DFT results

R-3m LiPb(01-12) on P21/c As2Se3(010) was studied in r²SCAN+rVV10 with HSE06 band edges (remark: this method failed a lab check: a barrier's change between two metals on one substrate), where its electron injection barrier equals 0.83 eV and its hole injection barrier equals 1.13 eV.
Within r²SCAN+rVV10 with HSE06 band edges, a PrCd(111) (Pm-3m) contact to HfS2(0001) (P-3m1) (remark: this method failed a lab check: a barrier's change between two metals on one substrate; 4f levels left out) is found to have an electron injection barrier of 0.26 eV and a hole injection barrier of 1.59 eV.